Computed values

compound, space group, system, functional, remark, result
"NH2/NH-terminated β-Si3N4(0001) (6.0 NH2 nm⁻², 6.0 NH nm⁻²)", -, "band of the antisymmetric deformation of CH3 bonded to O (4 modes per cell) at the reacting site after the step N-H* + SiPh(OMe)3 → N-SiPh(OMe)2* + MeOH, 1.5 nm² cell", r²SCAN+rVV10, such values missed their lab check in r2SCAN+rVV10; the product may have lower forms, harmonic wavenumber of the lowest mode in the band 1479 1/cm; position of the band's highest-lying mode in the harmonic approximation 1496 1/cm
α-cristobalite SiO2(101) with 4.9 single silanols per nm², -, "reaction O-WF5* + glycol → O-WF4(OCH2CH2OH)* + HF (co-reactant's ligand exchange; following O-H* + WF6 → O-WF5* + HF; the grafted W is bonded to one O of the surface), 1.63 nm² cell", r²SCAN+rVV10, -, "calculated thin-slab E_g including surface states prior to reaction 3.35 eV; calculated electronic gap of the thin slab model with its surface states in the TS structure 3.64 eV; calculated gap between the highest occupied and lowest unoccupied levels of the reacted thin slab (surface states included, any gaseous product removed) 3.70 eV"
trinickel aluminide (Ni3Al), Pm-3m, "chemical (antisite) disorder, long-range order parameter 0.74, where 1 is ordered and 0 random, begun with parallel moments, atoms at rest, averaged over directions", r²SCAN + Kubo-Greenwood on PBEsol geometries, "not checked against measurements; the extrapolation to zero broadening is over 20% unsure; spin-orbit coupling, which is left out, would probably raise it; functionals differ widely on it; any ferromagnetism of this host is weak, and may not be real; this functional tends to overestimate metals' moments", single-spin-channel residual resistivity ρ_0 (spin parallel to the initial magnetisation) 69 uOhm cm; ρ_0↓ (↓ = spin antiparallel to the starting moments) 240 uOhm cm
reaction Ti(CH3)Cl3* + H* → TiCl3* + CH4* on Al-terminated γ-TiAl(110) precovered with 8.8 H per nm², -, 1.37 nm² cell, harmonic transition-state theory on optB88-vdW//rev-vdW-DF2, "the same calculation in rev-vdW-DF2 missed its lab check on clean surfaces' barriers; may be too fast, as any rise to the separated fragments isn't counted", "log10 k_fwd (s⁻¹ per site, unit coverages) at 200 °C 3.4; log10 k_fwd (s⁻¹ per site, unit coverages) at 300 °C 5.2; log10 k_fwd (s⁻¹ per site, unit coverages) at 400 °C 6.5"
amorphous InGaZnO4 with 6.9 OH per nm², -, "band of the bend of OH bonded to Ga and In (the 4th highest in wavenumber of 4 such; one mode per cell) at the reacting site before the step O-H* + O-AlCl2* → (O)2AlCl* + HCl (earlier: AlCl3 monomer binds at O-H and loses Cl as HCl), 1.2 nm² cell", PBEsol, "not checked against measurements; one small patch, and a learned potential made the glass; other bonds also changed, which the equation doesn't show; rough, from few k-points", in-plane IR intensity per cell (x + y) 230 km/mol
gas-phase silylation reaction Co(CH2CHCH2)(CO)3 + SiHCl3 → Co(SiCl3)(CO)3 + CH3CHCH2, -, -, r²SCAN-D4//ωB97X-D3(BJ), not checked against measurements; an atom bridges the metal and another atom in the product, enthalpy change from reactants to products at 298 K 25.5 kJ mol⁻¹
β-gallium(III) oxide, C2/m, "C_i, charge +1, spin 1/2, about C1 symmetry, nucleus: O with 1 C at 1.40 Å and 2 Ga at 1.93 to 2.10 Å, 1.4 Å from the atom with the most spin", HSE06, "this charge is never the stable one; the sign means little, as η is near 1", C_Q(¹⁷O) -6.92 MHz; EFG asymmetry parameter η 0.90
orthorhombic Sb2Se3, Pnma, interstitial Mo, HSE06, a lower state may be missing; a charge may not be stable; a further charge may be stable; this method missed its lab check, highest thermodynamically stable charge state 6 e; minimum stable charge state -4 e